r2SCAN + Boltzmann transport with a constant mean free path predicts that RuTaSi in Ima2, no. 46 (r2SCAN structure, axes c < a < b) (remark: this method missed its lab check; so anisotropic that a polycrystal's value can lie far from the mean) has a nH(295 K) from the magnitude of the mean Hall coefficient of 0.735 ×10²² cm⁻³ and a Hall mobility per nanometre of carrier mean free path (T = 295 K) of 3.29 cm²/Vs. LAK + Boltzmann transport with a constant mean free path gives Sn3Zr5 in P6_3/mcm, no. 193 (r2SCAN structure) (remark: the same calculation in r2SCAN missed its lab check) a nH(295 K) from the magnitude of the mean Hall coefficient of 2.32 ×10²² cm⁻³ and a Hall mobility per nanometre of carrier mean free path (T = 295 K) of 0.900 cm²/Vs. LAK + Boltzmann transport with a constant mean free path gives SrAs3 in C2/m, no. 12 (r2SCAN structure, axes c < b < a) (remark: the same calculation in r2SCAN missed its lab check; without dispersion, so weakly bound layers or chains may lie too far apart; its Fermi surface is small, so slight doping could change this greatly; the mean Hall coefficient's sign depends on the scattering that is assumed; so anisotropic that a polycrystal's value can lie far from the mean) a nH(295 K) from the magnitude of the mean Hall coefficient of 0.0103 ×10²² cm⁻³ and a Hall mobility per nanometre of carrier mean free path (T = 295 K) of 3.01 cm²/Vs. LAK + Boltzmann transport with a constant mean free path gives Rh2As in Fm-3m (r2SCAN structure) (remark: the same calculation in r2SCAN missed its lab check) a nH(295 K) from the magnitude of the mean Hall coefficient of 2.26 ×10²² cm⁻³ and a Hall mobility per nanometre of carrier mean free path (T = 295 K) of 2.67 cm²/Vs. r2SCAN+SOC + Boltzmann transport with a constant mean free path gives Pd2SrGe2 in I4/mmm, no. 139 (r2SCAN structure) (remark: the same calculation in r2SCAN missed its lab check) a nH(295 K) from the magnitude of the mean Hall coefficient of 17.5 ×10²² cm⁻³ and a Hall mobility per nanometre of carrier mean free path (T = 295 K) of 0.315 cm²/Vs. r2SCAN+SOC + Boltzmann transport with a constant mean free path gives HfOsSi in P-62m (r2SCAN structure) (remark: the same calculation in r2SCAN missed its lab check; so anisotropic that a polycrystal's value can lie far from the mean) a nH(295 K) from the magnitude of the mean Hall coefficient of 1.38 ×10²² cm⁻³ and a Hall mobility per nanometre of carrier mean free path (T = 295 K) of 3.04 cm²/Vs. HSE06 + Boltzmann transport with a constant mean free path predicts that Mg2Au in Pnma (r2SCAN structure, axes b < a < c) (remark: the same calculation in r2SCAN missed its lab check) has a nH(295 K) from the magnitude of the mean Hall coefficient of 16.1 ×10²² cm⁻³ and a Hall mobility per nanometre of carrier mean free path (T = 295 K) of 0.366 cm²/Vs. r2SCAN + Boltzmann transport with a constant mean free path predicts that Chevrel-phase Mo6AgSe8 (r2SCAN structure) (remark: this method missed its lab check) has a nH(295 K) from the magnitude of the mean Hall coefficient of 1.98 ×10²² cm⁻³ and a Hall mobility per nanometre of carrier mean free path (T = 295 K) of 0.815 cm²/Vs. HSE06 + Boltzmann transport with a constant mean free path gives Nb2GaC MAX phase in P63/mmc (r2SCAN structure) (remark: the same calculation in r2SCAN missed its lab check; so anisotropic that a polycrystal's value can lie far from the mean) a nH(295 K) from the magnitude of the mean Hall coefficient of 15.9 ×10²² cm⁻³ and a Hall mobility per nanometre of carrier mean free path (T = 295 K) of 0.288 cm²/Vs. PBEsol + Boltzmann transport with a constant mean free path gives K in Cmcm, no. 63 (r2SCAN structure, axes a < b < c) (remark: the same calculation in r2SCAN missed its lab check; in the main functional it relaxed into a higher symmetry) a nH(295 K) from the magnitude of the mean Hall coefficient of 1.29 ×10²² cm⁻³ and a Hall mobility per nanometre of carrier mean free path (T = 295 K) of 2.10 cm²/Vs. LAK + Boltzmann transport with a constant mean free path gives Ni2Ge in P6_3/mmc, no. 194 (r2SCAN structure) (remark: the same calculation in r2SCAN missed its lab check; the lattice has imaginary phonons at 295 K in one or more functionals) a nH(295 K) from the magnitude of the mean Hall coefficient of 8.63 ×10²² cm⁻³ and a Hall mobility per nanometre of carrier mean free path (T = 295 K) of 0.847 cm²/Vs. PBEsol + Boltzmann transport with a constant mean free path predicts that Zr9Pt11 in I4/m (r2SCAN structure) (remark: the same calculation in r2SCAN missed its lab check; the mean Hall coefficient's sign depends on the scattering that is assumed) has a nH(295 K) from the magnitude of the mean Hall coefficient of 5.52 ×10²² cm⁻³ and a Hall mobility per nanometre of carrier mean free path (T = 295 K) of 0.511 cm²/Vs.